Calculated properties

HSE06 + spin-orbit coupling run on Pb2O(SO4) [C2/m], holes finished: S at carrier concentration 1e+18 cm⁻³ and T = 900 K = 787 uV/K, S at carrier concentration 1e+19 cm⁻³ and T = 900 K = 589 uV/K, S at carrier concentration 1e+20 cm⁻³ and T = 900 K = 391 uV/K, S at carrier concentration 1e+21 cm⁻³ and T = 900 K = 198 uV/K
r2SCAN + spin-orbit coupling run on tetragonal MgAs4 [#92], electrons in the conduction band (remark: The undoped crystal's own electrons and holes change the coefficient by 10 μV/K or more up to 10¹⁸ per cm³ at 900 K, and the second set's often at heavier doping and lower temperature too. Those values hang on the gap, and on giving electrons and holes the same relaxation time. r2SCAN usually makes a gap too narrow. HSE06 gives these bands a gap of 1.45 eV) finished: S at carrier concentration 1e+18 cm⁻³ and T = 900 K = -618 uV/K, S at carrier concentration 1e+19 cm⁻³ and T = 900 K = -518 uV/K, S at carrier concentration 1e+20 cm⁻³ and T = 900 K = -322 uV/K, S at carrier concentration 1e+21 cm⁻³ and T = 900 K = -145 uV/K
r2SCAN + spin-orbit coupling run on TiRuRhAl [F-43m], electrons (remark: The undoped crystal's own electrons and holes change the coefficient by 10 μV/K or more up to 10¹⁹ per cm³ at 300 K, up to 10²⁰ at 600 K and up to 10²¹ at 900 K, and the second set's often at heavier doping and lower temperature too. Those values hang on the gap, and on giving electrons and holes the same relaxation time. HSE06 gives these bands a gap of 0.45 eV) finished: S at carrier concentration 1e+18 cm⁻³ and T = 900 K = -1 uV/K, S at carrier concentration 1e+19 cm⁻³ and T = 900 K = -8 uV/K, S at carrier concentration 1e+20 cm⁻³ and T = 900 K = -74 uV/K, S at carrier concentration 1e+21 cm⁻³ and T = 900 K = -136 uV/K
HSE run on hexagonal TmCuSn [#194], holes in the valence band finished: S at carrier concentration 1e+18 cm⁻³ and T = 900 K = -7 uV/K, S at carrier concentration 1e+19 cm⁻³ and T = 900 K = -7 uV/K, S at carrier concentration 1e+20 cm⁻³ and T = 900 K = -7 uV/K, S at carrier concentration 1e+21 cm⁻³ and T = 900 K = -7 uV/K
r2SCAN + spin-orbit coupling run on 1T-zirconium(IV) telluride [#164], holes in the valence band (remark: The undoped crystal's own electrons and holes change the coefficient by 10 μV/K or more up to 10²⁰ per cm³ at 300 K, up to 10²¹ at 600 K and up to 10²¹ at 900 K, and the second set's often at heavier doping and lower temperature too. Those values, of which some even have their sign reversed, hang on the overlap, and on giving electrons and holes the same relaxation time. r2SCAN can close a real gap. HSE06 gives these bands no gap) finished: S at carrier concentration 1e+18 cm⁻³ and T = 900 K = -35 uV/K, S at carrier concentration 1e+19 cm⁻³ and T = 900 K = -34 uV/K, S at carrier concentration 1e+20 cm⁻³ and T = 900 K = -31 uV/K, S at carrier concentration 1e+21 cm⁻³ and T = 900 K = 12 uV/K
r2SCAN + spin-orbit coupling run on Ba9Ge4O [I4/m], holes (remark: The undoped crystal's own electrons and holes change the coefficient by 10 μV/K or more up to 10¹⁸ per cm³ at 300 K, up to 10²⁰ at 600 K and up to 10²⁰ at 900 K, and the second set's often at heavier doping and lower temperature too. Those values, of which some even have their sign reversed, hang on the gap, and on giving electrons and holes the same relaxation time. r2SCAN usually makes a gap too narrow. HSE06 gives these bands a gap of 0.39 eV) finished: S at carrier concentration 1e+18 cm⁻³ and T = 900 K = -156 uV/K, S at carrier concentration 1e+19 cm⁻³ and T = 900 K = -134 uV/K, S at carrier concentration 1e+20 cm⁻³ and T = 900 K = 122 uV/K, S at carrier concentration 1e+21 cm⁻³ and T = 900 K = 169 uV/K
r2SCAN + spin-orbit coupling run on rock-salt SrS [Fm-3m], electrons finished: S at carrier concentration 1e+18 cm⁻³ and T = 900 K = -640 uV/K, S at carrier concentration 1e+19 cm⁻³ and T = 900 K = -442 uV/K, S at carrier concentration 1e+20 cm⁻³ and T = 900 K = -249 uV/K, S at carrier concentration 1e+21 cm⁻³ and T = 900 K = -90 uV/K
HSE06 + spin-orbit coupling run on trigonal hafnium tungstate [#164], holes in the valence band finished: S at carrier concentration 1e+18 cm⁻³ and T = 900 K = 881 uV/K, S at carrier concentration 1e+19 cm⁻³ and T = 900 K = 683 uV/K, S at carrier concentration 1e+20 cm⁻³ and T = 900 K = 484 uV/K, S at carrier concentration 1e+21 cm⁻³ and T = 900 K = 286 uV/K
r2SCAN + spin-orbit coupling run on rhombohedral NTP [#167], electrons in the conduction band (remark: The electrons are so heavy that they may hop rather than move in bands, which the calculation assumes) finished: S at carrier concentration 1e+18 cm⁻³ and T = 900 K = -884 uV/K, S at carrier concentration 1e+19 cm⁻³ and T = 900 K = -685 uV/K, S at carrier concentration 1e+20 cm⁻³ and T = 900 K = -487 uV/K, S at carrier concentration 1e+21 cm⁻³ and T = 900 K = -290 uV/K
HSE06 + spin-orbit coupling run on Sr4Nb2O9 [P63/m], electrons finished: S at carrier concentration 1e+18 cm⁻³ and T = 900 K = -748 uV/K, S at carrier concentration 1e+19 cm⁻³ and T = 900 K = -550 uV/K, S at carrier concentration 1e+20 cm⁻³ and T = 900 K = -353 uV/K, S at carrier concentration 1e+21 cm⁻³ and T = 900 K = -159 uV/K
r2SCAN + spin-orbit coupling run on MoO3 [Pnma], holes finished: S at carrier concentration 1e+18 cm⁻³ and T = 900 K = 862 uV/K, S at carrier concentration 1e+19 cm⁻³ and T = 900 K = 664 uV/K, S at carrier concentration 1e+20 cm⁻³ and T = 900 K = 465 uV/K, S at carrier concentration 1e+21 cm⁻³ and T = 900 K = 268 uV/K
r2SCAN + spin-orbit coupling run on TbSb [Fm-3m], electrons (remark: The undoped crystal's own electrons and holes change the coefficient by 10 μV/K or more up to 10²⁰ per cm³ at 300 K, up to 10²¹ at 600 K and up to 10²¹ at 900 K, and the second set's often at heavier doping and lower temperature too. Those values hang on the overlap, and on giving electrons and holes the same relaxation time. r2SCAN can close a real gap. In the DFT code and without spin-orbit coupling, HSE06 gives these bands no gap) finished: S at carrier concentration 1e+18 cm⁻³ and T = 900 K = -18 uV/K, S at carrier concentration 1e+19 cm⁻³ and T = 900 K = -18 uV/K, S at carrier concentration 1e+20 cm⁻³ and T = 900 K = -19 uV/K, S at carrier concentration 1e+21 cm⁻³ and T = 900 K = -28 uV/K